Computed values

At the HSE06 on r²SCAN geometries level, a Ga atom (bonded to 5 O; 2.97 Å from the defect) at interstitial H (charge +1; as a hydroxyl; nearest metals In at 2.5 Å, Zn at 2.5 Å, Zn at 2.5 Å, Ga at 2.7 Å and Ga at 3.0 Å) in amorphous indium gallium zinc oxide with an atomic ratio of In:Ga:Zn = 3:1:2 (remark: such values missed their lab check; a learned potential made the glass; the sign means little, as η is near 1) shows a gallium-71 quadrupolar coupling C_Q of 9.5 MHz.

According to transition-state theory on r²SCAN+rVV10, the reaction HfCpCl3 → C5H4Cl3Hf* + H* (by C-H scission; HfCpCl3 = trichloro(cyclopentadienyl)hafnium) at a full inhibitor layer of acetylacetone (enol) (bound by Hacac → C5H7O2* + ½ H2; 2.5 per nm²) on clean ruthenium (0001) surface (surface cell area 1.57 nm², p = 10 Pa) (remark: not checked against measurements; the inhibitors move aside, over an unknown barrier; with estimated vibrations) has an Arrhenius activation energy E_a with the adsorbed state as initial state, T = 250 °C of 0.24 eV, a log₁₀ of the Arrhenius prefactor for the surface reaction starting from the adsorbed state, in s⁻¹, at 250 °C of 12.0, a log10 of the first-order rate constant for reaction of the adsorbed species, in s⁻¹, at 250 °C of 9.7, a log10 of the rate constant of the reverse reaction in s⁻¹ at 250 °C of 2.4 and a log10 of the reaction probability per impingement at T = 250 °C of -1.9.

According to RPBE, a single Ru atom adsorbed on Ir(111) (remark: the same calculation in r2SCAN+rVV10 missed its lab check on barriers; functionals disagree on its spin) has a lowest-barrier direction's hop activation energy of 0.278 eV.

At the r²SCAN+rVV10//rev-vdW-DF2 level, the splitting of adsorbed CH3CHCHC into adsorbed CH3CCHC and one hydrogen adatom on the silicon-terminated (210) face of HfSi (axis lengths b < c < a) (remark: not checked against measurements) shows a reaction energy with each species adsorbed separately of 0.06 eV.

According to ωB97M(2)//PBE0-D3(BJ), the gas-phase reaction S(OiPr)2 → S(OH)(OiPr) + propene (remark: not checked against measurements) has a single-step enthalpy barrier at 298 K of 236.0 kJ mol⁻¹.

At the r²SCAN+rVV10 level, monoclinic (P21/c) Hf0.25Zr0.75O2 with Sr on 3.12% of the cation sites and compensating vacancies on 1.56% of the O sites (stress-free, one quasi-random Zr24Hf7SrO63 cell) shows a mean Born dynamical charge of Sr of 2.68 e, a mean Born dynamical charge of Zr of 5.24 e, a mean Born dynamical charge of Hf of 5.21 e and a mean Born dynamical charge of O of -2.62 e.

According to RPBE on rescaled r²SCAN geometries, an unsupported (110) film with a thickness of 0.23 nm, made of cubic Nb (Im-3m) (1 monolayer, 300 K, transport along [001]) (remark: not checked against measurements) has a Sharvin conductance per width G_Sh/W at a Fermi-level offset of -0.2 eV of 7.48 G₀/nm, a Sharvin conductance per width G_Sh/W at a Fermi-level offset of -0.1 eV of 7.70 G₀/nm, a Sharvin conductance per width G_Sh/W at a Fermi-level offset of +0.1 eV of 8.56 G₀/nm and a Sharvin conductance per width G_Sh/W at a Fermi-level offset of +0.2 eV of 8.79 G₀/nm.

At the HSE06 on r²SCAN geometries level, an In atom (with a share of the trapped electrons; neighbours O at 2.09, 2.20, 2.37 and 2.59 Å; nearest metal Ga at 2.75 Å; 2.71 Å from the defect) at interstitial H (charge -1; as a hydroxyl; nearest metals Zn at 2.2 Å, In at 2.6 Å, Ga at 2.6 Å, In at 2.7 Å and In at 2.8 Å) in InGaZnO4 (amorphous, quench rate = 3 K/ps) (remark: such values missed their lab check, which had only other elements; a learned potential made the glass; metals trap two of the electrons, and in HSE06 such forms are almost never as stable as charge +1; includes a lasting rearrangement of the glass) shows a C_Q (e²qQ/h) of ¹¹⁵In of -449 MHz and a η (EFG) of 0.75.

At the ωB97M-V//ωB97X-D3(BJ) level, gaseous NbFCl (name: chlorofluoroniobium) shows a Nb 5s contribution to the orbital from which the electron is removed in vertical ionisation of 48 %, a Nb 4d contribution to the orbital from which the electron is removed in vertical ionisation of 42 %, a vacated-MO fraction outside the free atoms' occupied AO shells (vertical ionization) of 6 % and a root-mean-square orbital radius r_rms of the electron removed by vertical ionization of 1.6 Å.

At the transition-state theory on PBEsol with r²SCAN+rVV10's prefactor level, a homoepitaxial Cu adatom at a close-packed step on Cu(100) (remark: the same calculation in r2SCAN+rVV10 missed its lab check on barriers; the prefactor is assumed, and may be tenfold off) shows a step-down rate per path via exchange with a step-edge atom at 25 °C of 83 s⁻¹, a step-down rate per path via exchange with a step-edge atom at 100 °C of 11000 s⁻¹, a step-down rate per path via exchange with a step-edge atom at 250 °C of 3.1e+06 s⁻¹ and a step-down rate per path via exchange with a step-edge atom at 400 °C of 7e+07 s⁻¹.

At the r²SCAN+rVV10 level, HfI4 on partially silylated alpha-cristobalite SiO2(101) with 2.4 OSiMe3 and 2.4 OH per nm² (adsorbed as the whole molecule, 0.61 per square nanometre) (remark: distant slab atoms move, so it may depend on the cell's size; one of several forms of this termination) shows an E_def(surface) of 0.04 eV, a ΔE_def of the adsorbate of 0.01 eV, an interaction energy between the deformed adsorbate and the deformed surface of -0.60 eV, a dispersion component of the adsorption energy from the nonlocal correlation functional of -0.50 eV, a ΔZPE of adsorption of 0.01 eV and a highest harmonic wavenumber of the adsorbate of 219 1/cm.

At the r²SCAN with HSE06 band edges level, P on O's site in ZrO2 (Pca21) (on the 4a site with 3 Zr + 1 O neighbours at a mean 2.23 Å, in the growth that favours it most, with chemical potentials relative to the elements of -0.14 eV for P and -4.1 eV for O) (remark: not checked against measurements) shows a formation energy E_f of the defect with charge +4 for a Fermi level at the top of the valence band of -6.55 eV, a formation energy E_f of the defect with charge +3 for a Fermi level at the top of the valence band of -4.65 eV, a formation energy E_f of the defect with charge +2 for a Fermi level at the top of the valence band of -1.40 eV, a formation energy E_f of the defect with charge +1 for a Fermi level at the top of the valence band of 1.01 eV, a formation energy E_f of the defect with charge 0 for a Fermi level at the top of the valence band of 4.33 eV and a formation energy E_f of the defect with charge -1 for a Fermi level at the top of the valence band of 7.42 eV.